formula  symmetry  system  functional  remark  result
anatase TiO2 with 1 Er for Ti and 1 Ta for Ti in 8 formula units  -  lowest arrangement found, stress-free, space group P1, the ideal anatase cell's axes a ≤ b  r2SCAN+rVV10  not checked against measurements  cell parameter a 3.788 Å; b-axis length 3.842 Å; length of lattice vector c 10.027 Å; volume per f.u. 36.48 Å³; largest cell-angle deviation Δθ_max from 90° 0.3 deg
hydroxylated wurtzite ZnO(0001) surface with 5.6 OH per nm² in bridge sites  -  surface O atom (bonded to H and 2 Zn; accepting an H bond from O; 0.2 Å above the adsorbate-free surface's top heavy atom) beside reacted EtSH (split into C2H5S (on Zn) and H (on O)), coverage 0.92 × 10¹⁴ cm⁻²  PBEsol ΔSCF on r2SCAN+rVV10 geometries  its lab check passed, but had no case like this; the slab has an unscreened polarization field; the slab's own field lowers the top's lines by roughly 0.2 eV against the substrate's; other products may be lower  E_B(O 1s) (adsorbate-free surface E_vac = 0, calibrated to one experimental line) 534.86 eV; XPS chemical shift of O 1s from the substrate component 1.33 eV
hydrogen-passivated Si(100)-2×1 surface with one hydrogen atom on each dimer atom  -  etch step F2(g) → F (on a further Si) + F (on a further Si), with the surface's Si-Si parted (the first reaction of F2 near the C-Si dimer bond of (*Si)2(*SiH)CH; C in place of the reacting Si atom), supercell cross-section 1.18 nm²  r2SCAN+rVV10  this method missed its lab check on barriers; another bond may react more easily; no saddle was found  reaction barrier relative to the initial structure of the pathway 0.00 eV
gaseous ZrCpF⁺  -  doublet, cation of: (cyclopentadienyl)fluorozirconium  ωB97X-D3(BJ)  -  vibrational zero-point energy 2.339 eV
monoclinic zirconium oxide  P21/c  substitutional Ge impurity at the Zr site, q = -2  r²SCAN  such values missed their lab check  O 1s E_B(defective) − E_B(pristine) in the initial-state picture for an atom 1.9 Å from the defect centre -0.21 eV; initial-state O 1s core-level binding-energy shift relative to the perfect crystal (single atom 2.0 Å from the defect center, lower value of the 2 inequivalent sites at that distance) -0.37 eV; initial-state chemical shift of the oxygen 1s binding energy, referenced to the perfect lattice, for the atom with the higher value of 2 distinct kinds lying 2.0 Å from the centre of the defect -0.24 eV; mean O 1s BE shift vs. defect-free bulk in the initial-state approximation (2 atoms 2.6 Å from the defect centre, lower-valued of 2 groups at this distance) -0.81 eV; initial-state chemical shift of the oxygen 1s binding energy, referenced to the perfect lattice, for the atom with the higher value of 2 distinct kinds lying 2.6 Å from the centre of the defect -0.65 eV; O 1s E_B(defective) − E_B(pristine) in the initial-state picture for an atom 2.7 Å from the defect centre -0.82 eV
baddeleyite-type hafnium dioxide  -  oxygen divacancy, charge -3, spin 1/2, on the O site with 4 Hf at a mean 2.20 Å and the O site with 4 Hf at a mean 2.20 Å, about Ci symmetry, nucleus: Hf with 5 O at 2.09 to 2.38 Å, 3.17 Å from the atom with the most spin, mean of 2 alike  DD-PBE0 on HSE06 geometries  -  local spin population from Voronoi analysis 0.117 electrons
bare (110) face of molybdenum  -  reaction C5H7O2* + H2 → Hacac + H* at a full inhibitor layer of acetylacetone (enol) (bound by Hacac → C5H7O2* + ½ H2; 3.3 per nm²), simulation cell cross-section 1.54 nm²  r2SCAN+rVV10  this method missed its lab check on layers' densities and losses  E_a from the adsorbed state 0.68 eV; saddle-point energy relative to the isolated reactants 0.63 eV; reaction energy to the adsorbed products, relative to the separated reactants 0.28 eV; reaction energy from the separated reactants to the separated products 1.30 eV; energy required to desorb the gaseous product 1.02 eV
gas-phase dissociative ionization e⁻ + LuMe3 → LuMe2⁺ + CH3 + 2 e⁻  -  -  ωB97M-V//ωB97X-D3(BJ)  not checked against measurements  thermochemical threshold E_th(0 K) 8.82 eV
bare (0001) face of ruthenium  -  reaction HfCp(NMe2)3 → Hf(C5H5)(NMe2)2* + NMe2* (HfCp(NMe2)3 = (cyclopentadienyl)tris(dimethylamido)hafnium) at a full inhibitor layer of butanal (bound by butanal → C4H7O* + ½ H2; 3.8 per nm²), lateral cell area 1.57 nm², under 10 Pa of gas  transition-state theory on r2SCAN+rVV10  not checked against measurements; an unconfirmed saddle; with estimated vibrations  log10 A (s⁻¹), reaction from the adsorbed state, 250 °C 8.4; log10 of the rate constant from the adsorbed state in s⁻¹ at 250 °C -13.0
2H-MoSe2:Nb (P63/mmc, [Nb] = 6.7×10²⁰ cm⁻³, 4.17% of Mo sites)  -  bulk layered crystal, periodic array of neutral dopants, at the undoped r2SCAN+rVV10 lattice, site symmetry -6m2  r2SCAN+rVV10  not checked against measurements  mean radius R_1 of the first coordination shell of Nb 2.567 Å; off-centre displacement of niobium 0.00 Å; mean nearest-neighbour distance at the substitution site in the pristine host 2.530 Å
amorphous 5:1:3 indium-gallium-zinc oxide  -  Ga atom (neighbours O at 1.82, 1.83, 1.83 and 1.89 Å; nearest metal In at 3.00 Å), no defects, quench #3  HSE06 ΔSCF on r2SCAN geometries  not checked against measurements; a learned potential made the glass  gallium 2p core-level binding energy minus its mean value in the film without defects -0.26 eV
gaseous PH3⁺  -  doublet, cation of: phosphine  ωB97X-D3(BJ)  -  ω_1 (harmonic, 6 modes in ascending order) 761 cm⁻¹; ω_2 (harmonic, 6 modes in ascending order) 1056 cm⁻¹; ω_3 (harmonic, 6 modes in ascending order) 1057 cm⁻¹; ω_4 (harmonic, 6 modes in ascending order) 2503 cm⁻¹; ω_5 (harmonic, 6 modes in ascending order) 2570 cm⁻¹; ω_6 (harmonic, 6 modes in ascending order) 2570 cm⁻¹
wurtzite AlN with Fe on 4.17% of the cation sites  -  stress-free, one quasi-random Al46Fe2N48 cell  r2SCAN+rVV10  this method missed its lab check  kt² 6.4 %
amorphous 2:1:2 indium-gallium-zinc oxide  -  O atom (bonded to 1 In and 3 Zn; 3.69 Å from the defect) at interstitial H (charge -1; as a hydroxyl; nearest metals Zn at 2.4 Å, In at 2.5 Å, Zn at 2.7 Å, Zn at 2.7 Å and In at 2.9 Å)  r²SCAN  such values missed their lab check; a learned potential made the glass; metals trap two of the electrons, and in HSE06 such forms are almost never as stable as charge +1; includes a lasting rearrangement of the glass  ¹⁷O quadrupolar coupling constant C_Q -2.35 MHz; electric field gradient asymmetry parameter 0.46
amorphous InGaZnO4  -  O atom (bonded to 2 In and 1 Zn; 3.47 Å from the defect) at an O vacancy (charge +2; the missing O was bonded to 1 In, 1 Ga and 1 Zn; nearest metals In at 2.1 Å, Ga at 2.3 Å, Zn at 2.4 Å, In at 3.0 Å and In at 3.4 Å)  LAK on r2SCAN geometries  such values missed their lab check; a learned potential made the glass  ¹⁷O quadrupolar coupling constant C_Q 3.02 MHz
CH3F adsorbed on Ni/Si-terminated NiSi(111)  -  -  detailed balance with unit sticking on r2SCAN+rVV10//rev-vdW-DF2  the same calculation in rev-vdW-DF2 missed its lab check on binding energies  log10(k_d/s⁻¹) for desorption at 200 °C 11.5; log10(k_d/s⁻¹) for desorption at 300 °C 11.9; log10(k_d/s⁻¹) for desorption at 400 °C 12.1
Cl adatom on clean Rh(111)  -  coverage of 1.01 × 10¹⁴ cm⁻²  vdW-DF2  -  shortest Cl_ads–Rh_surf bond distance 2.54 Å
single Mn adatom on a free-standing pristine 1H-WSe2 monolayer  -  at its landing site  r2SCAN+rVV10  this method missed its lab check  perpendicular distance from the mid-plane of the sheet 3.39 Å
anatase TiO2:La,Li (2 La replacing Ti, 2 interstitial Li, 8-formula-unit cell)  -  lowest in energy of the arrangements tried, relaxed to σ_ij = 0, P-1 space group, indexed on the ideal anatase cell with a ≤ b  r2SCAN+rVV10  this method missed its lab check; the anatase cell is partly reconstructed  soft phonon frequency for polarization along a 105 cm⁻¹; ω_soft (E ∥ b) 174 cm⁻¹; polar soft-mode frequency ω_SM along c 138 cm⁻¹; ratio of the soft-mode dielectric strength to the ionic permittivity along a 0.16; soft-mode share of the b-axis lattice permittivity 0.16; soft-mode fraction of the ionic dielectric constant along c 0.11
hydroxylated (001) surface of anatase TiO2 with 4.7 terminal OH groups per nm²  -  N atom (in C11H24HfN3; bonded to 2 C and Hf; N-C 1.45 Å, N-Hf 2.08 Å) of reacted HfCp(NMe2)3 (turned into C11H24HfN3 (with H from the slab, on O)), coverage 0.78 × 10¹⁴ cm⁻²  r2SCAN ΔSCF on r2SCAN+rVV10 geometries  its lab check passed, but had no case like this; the real surface's full reconstruction is left out; other products may be lower  E_B(N 1s) (adsorbate-free surface E_vac = 0, calibrated to one experimental line) 402.52 eV
AlCl3 adsorbed on Al-terminated θ-CuAl2(001) precovered with 21.9 Cu per nm²  -  1.46 nm² cell  optB88-vdW//rev-vdW-DF2  the same calculation in rev-vdW-DF2 missed its lab check on clean surfaces; the surface itself rearranges; the layer rearranges into a lower form than its reference; an adsorbed state may be short-lived; the layer has a lower arrangement that the search missed; the layer is metastable  surface binding energy of the adsorbate, E_b (negative if bound) -2.55 eV; shift in adsorption energy vs. the clean surface (positive if weaker) -0.62 eV
bare (110) face of tungsten  -  reaction MoCl5 → MoCl4* + Cl* at a full inhibitor layer of 1-hexene (bound by BuCHCH2 → C6H11* + ½ H2; 3.4 per nm²), lateral cell area 1.48 nm², under 10 Pa of gas  transition-state theory on rev-vdW-DF2//r2SCAN+rVV10  not checked against measurements; from a constrained structure, not a true saddle; the inhibitors move aside, over an unknown barrier; the rate leaves out the wait in a deeper state, so may be far too fast; the top may be a constrained point on the way into the layer; with estimated vibrations  log10 of the reactive sticking probability at 400 °C 0.0
the aqueous cleavage of the Si-Si bond of SiH2(OH)-SiF3 (a cluster model of silicon) by HF  -  3 further explicit waters, etchant at 1 mol/L, associative path  DLPNO-CCSD(T)/CBS//B3LYP-D4 plus ωB97M-V/SMD solvation  this method missed its lab check  maximum Gibbs energy rise from the reactants or any on- or off-path minimum to a later transition state at 25 °C 50.2 kJ mol⁻¹; log10 of the per-bond transition state theory rate in s⁻¹ at 25 °C in 1 M etchant 4.0
H-terminated Ge(111) (one H per surface Ge atom)  -  etch step (*Ge)3GeH + H2O(g) → (*Ge)3Ge(OH) + H2(g) (H2O replacing H), supercell cross-section 1.25 nm²  RPBE//r2SCAN+rVV10  r2SCAN+rVV10 missed its lab check on barriers  energy barrier from the adsorbed reactants to the transition state 1.83 eV; ΔE_TS vs. isolated reactants 1.88 eV; energy barrier for the back reaction from the adsorbed product complex 1.77 eV; maximum energy increase from any state to any later state along the reaction path, counting desorption 1.88 eV